Cd3 N4 W1 [I-42m] | DFT (r2SCAN) | mean electron mass 0.72 m_e
Ca1 H6 Ru1 Sr1 [F-43m] | r2SCAN+D3(BJ) | mean electron mass 0.70 m_e
Rb2SrSn2Se4 [C2/m] | DFT (PBEsol) | mean electron mass 0.30 m_e
Ag2 S1 Se3 Si1 Zn1 [P1] | DFT (LDA) | mean electron mass 0.13 m_e
Bi2 La2 O4 S1 Se1 [Pm] | DFT (r2SCAN) | mean electron mass 0.97 m_e
Br3 Cl2 In2 Tl3 [Cm] | DFT (r2SCAN) (remark: doubtful) | mean electron mass 0.32 m_e
In1 Ir1 S1 [Pmn21] | DFT (PBEsol) (remark: doubtful) | mean electron mass 0.65 m_e
Mg6 O8 Sn1 [Fm-3m] | DFT (r2SCAN) | mean electron mass 0.36 m_e
Tl2SBr3Cl3 [Fmm2] | DFT (PBEsol) | mean electron mass 0.40 m_e
La2 O6 Sr1 Zr1 [R3] | DFT (PBEsol) | mean electron mass 0.63 m_e
Ag1 In1 Te5 Zn3 [P1] | DFT (PBEsol) | mean electron mass 0.06 m_e
MgHg2Zn2Te5 [R3m] | DFT (LDA) | mean electron mass 0.05 m_e
CsInH4 [F-43m] | DFT (LDA) | mean electron mass 0.57 m_e
Cd2 Ge1 S4 [I-42m] | hybrid DFT (HSE06) | mean electron mass 0.24 m_e
Mg2 O1 S3 [P21] | r2SCAN+D3(BJ)-ATM | mean electron mass 1.18 m_e
LiHfPtGa [F-43m] | DFT (PBEsol) | mean electron mass 1.74 m_e